Calculated properties

Within vdW-DF3-opt1, a (110) slab of InAlBi$_2$ (I-42d) (film 4.6 angstroms in thickness) is found to have an ionization potential of 4.71 eV.

Within r²SCAN, a neutral N self-interstitial in Ca$_3$NTe (Pm-3m) (40-atom host supercell) is found to have a density of states within about 0.4 eV of the Fermi level of 0.293 states/eV per atom.

W replacing Cu in CuBC$_4$N$_4$ (P-43m) (substitution level 1/4) was studied in WC, where its calculated widest gap near the Fermi level equals 1.187 eV and its calculated gap between filled and empty levels equals 0.000 eV.

Cu replacing Co in Ru$_3$CoAl$_4$ (P4/mmm) (substitution level 1/4) was studied in r²SCAN, where its substitution energy equals 0.15 eV.